Computed values

transition-state theory on RPBE with r²SCAN+rVV10's prefactor run on a single Ta adatom on Cu(100) under 3% of biaxial tension (remark: not checked against measurements; the adatom is metastable, as it's lower once it enters or rearranges the surface; functionals disagree on its spin; the prefactor is assumed, and may be tenfold off; only a scale, as the barrier is under 3 kT) finished: rate per path of exchange with a surface atom (400 °C) = 2.1e+11 s⁻¹